At the r²SCAN level, an O atom (bonded to 1 In and 2 Ga; 2.80 Å from the defect) at an O vacancy (charge +2; the missing O was bonded to 1 In and 2 Ga; nearest metals Ga at 2.1 Å, Ga at 2.3 Å, Ga at 2.5 Å, In at 2.9 Å and Ga at 2.9 Å) in amorphous oxide with a metal composition of In:Ga:Zn = 1:4:1 (remark: not checked against measurements; a learned potential made the glass; without the cell's charged background, about 0.2 eV higher per unit of positive charge; with the core hole its sign may differ) shows an initial-state O 1s core-level shift (CLS) from the mean O binding energy in the defect-free film of 0.48 eV and a ΔE_B(O 1s, initial state) with respect to the same site in the defect-free cell of 0.06 eV.
At the GGA-PBEsol level, a 6-atom Pd cluster on bare monoclinic HfO2(-111) (unreacted with the surface) (remark: the same calculation in r2SCAN+rVV10 missed its lab check; rests on an intact structure that is metastable against reacting with the surface) shows an energy of the heaped or upright form less the flat-lying form of -0.55 eV.